Task: estimate the GLLB-SC result for ordered ZnS$_{0.875}$Se$_{0.125}$ in P3m1, #156 (under uniaxial strain of +3% in the [0001] direction).
Answer: calculated band gap E$_{g}$ 2.77 eV

Q: What does GLLB-SC give for ScInGa2O6 in R3 (+1.5% biaxial strain in the (0001) plane, other dimensions held)?
A: The calculated band gap E$_{g}$ is 4.71 eV.

Task: estimate the GW (G0W0@PBE) result for zinc-blende indium monophosphide.
Answer: calculated band gap E$_{g}$ 1.03 eV
When it is measured, the band gap is 1.42 eV.

Task: estimate the GW (G0W0@PBE) result for zinc-blende Si$_{0.5}$Ge$_{0.5}$ (pressure: 4 GPa).
Answer: calculated band gap E$_{g}$ 0.94 eV
Experiment gives Si0.5Ge0.5 (alloy, amorphous) an optical gap of 1.45 eV (film, hydrogenated a-Si,Ge:H, about 50 at.% Ge, glow discharge, Tauc plot).